DFT results

1. La2AuGa7 in P-4m2, neutral La vacancy, 30-atom cell: r2SCAN mean outward shift of the defect site's first shell of neighbours -0.031 Å, largest shift of a host atom 0.081 Å
2. Pt₃NiAl₄ in P4/mmm, #123: optB88-vdW density of states within about 0.4 eV of the Fermi level 0.378 states/eV per atom
3. LiAgCl₂ in P4̄m2, #115, neutral silver interstitial, 32-atom cell, μ_i = μ_i(pure element): r²SCAN+D4 (remark: doubtful: it includes the strain energy of another functional's geometry) defect formation energy 2.04 eV
4. Hf₂Zr₃C₂N₃ in Cm, #8, neutral carbon monovacancy (next to 6 Zr), 30-atom cell, μ_i = μ_i(pure element): HSE06 (remark: doubtful: it includes the strain energy of another functional's geometry) defect formation energy 1.77 eV
5. Ga₆NP₅ in C222, #21, neutral phosphorus monovacancy (site 2 of 3), 24-atom cell, μ_i = μ_i(pure element): r2SCAN defect formation energy 3.26 eV
6. LaPtGe₃(100) surface in I4mm, #107, 4.5 Å thick film: HISS density of states within about 0.2 eV of the Fermi level 0.344 states/eV per atom
7. D022 TaPd₃ in I4/mmm, #139, molybdenum-for-palladium substitution (site 1 of 2), 1 of 27 replaced: PBEsol density of states within about 0.4 eV of the Fermi level 0.477 states/eV per atom
8. WGa₄ in Im3̄m, #229, neutral gallium monovacancy, simulation box of 40 atoms: PBEsol (remark: doubtful) net spin moment of the cell 0.476 μB, largest spin moment on one atom 0.042 μB
9. ZrMoS₂Te₂ in P3m1, #156, niobium-for-molybdenum substitution, 1 of 4 replaced: r²SCAN+rVV10 density of states within about 0.4 eV of the Fermi level 0.341 states/eV per atom
10. In3Se2S2 in C2/m, (001) surface, 19.9 Å film: PET-OMat-S (machine-learned potential) surface energy 0.16 J/m²
11. RhNi3 in Pm-3m, (111) surface, 8.2 Å film: vdW-DF-cx net moment 0.71 μB per atom
12. L21 SmCu₂In: HSEsol (remark: not the ground state; doubtful) calculated band gap 0.00 eV
13. CrClBr₂ in C2/m, #12, freestanding sheet, 2-layer slab: rev-vdW-DF2 net moment 0.75 μB per atom
14. BaMg₃(0001) surface in P6₃/mmc, #194, 8.0 Å thick film: r2SCAN (remark: doubtful: the cell, or its vacuum, may be too small for this result) surface energy 0.51 J/m²
15. Ir₂Co₅(001) surface in C2/m, #12, 16.8 Å thick film: PBEsol surface energy 3.10 J/m²
16. LaH₂I in P3̄m1, #164, freestanding sheet, 2-layer slab: r²SCAN+D3(BJ) electron affinity 3.79 eV
17. Fr₂LaAgBr₆ in Fm3̄m, #225, selenium-for-bromine substitution, 1 of 18 replaced: DD-r²SCANH calculated widest gap near the Fermi level 3.362 eV, calculated gap between filled and empty levels 1.999 eV, net spin moment of the cell 1 μB, largest spin moment on one atom 0.414 μB
18. InAlGa2P3Sb in Pm: r2SCAN volume 23.7 Å³ per atom
19. YAgSe2 in P212121, (001) surface, 13.6 Å film: PBEsol surface energy 0.53 J/m²
20. Bi₄Ta₂O₁₁ in P1̄, #2, germanium-for-tantalum substitution (site 2 of 2), 1 of 4 replaced: mTASK net spin moment of the cell 1.002 μB, largest spin moment on one atom 0.219 μB
21. Ba₆RhPd₂Au in R3, #146, neutral interstitial nitrogen, simulation box of 30 atoms: HSE06 density of states within about 0.4 eV of the Fermi level 0.480 states/eV per atom
22. In₃As₂Sb(010) surface in Cmc2₁, #36, 11.4 Å thick film: r2SCAN electron affinity 4.17 eV
23. Au₂In₃Sn in P4̄m2, #115, neutral indium monovacancy (site 1 of 3), simulation box of 24 atoms: PBEsol density of states within about 0.4 eV of the Fermi level 0.344 states/eV per atom
24. Rh₂NiZn₃ in P3̄m1, #164: PBEsol (remark: without LO-TO splitting) top optical phonon 255 cm⁻¹